Simulation summary

AlN, pair made of silicon on the aluminum site and boron on the aluminum site, charge 0, spin 1/2, about C1 symmetry, nucleus: Al with 4 N at 1.89 to 1.92 Å, 3.11 Å from the atom with the most spin
functional: r2SCAN on HSE06 geometries
remark: the isotropic part lacks core polarization
isotropic component of the aluminum-27 hyperfine interaction: 24.3 MHz
axial part b of the aluminum-27 hyperfine interaction (A∥ = A_iso + 2b): 1.60 MHz

theta-Al2O3 [C2/m], pair made of an oxygen vacancy and gallium on the aluminum site, charge -1, spin 1/2, on the Al site with 4 O at a mean 1.77 Å and the O site with 3 Al at a mean 1.79 Å, about C1 symmetry, nucleus: Al with 5 O at 1.89 to 2.05 Å, with the most spin
functional: PBEsol on HSE06 geometries
remark: the isotropic part lacks core polarization
isotropic component of the aluminum-27 hyperfine interaction: 621 MHz
axial part b of the aluminum-27 hyperfine interaction (A∥ = A_iso + 2b): 18.3 MHz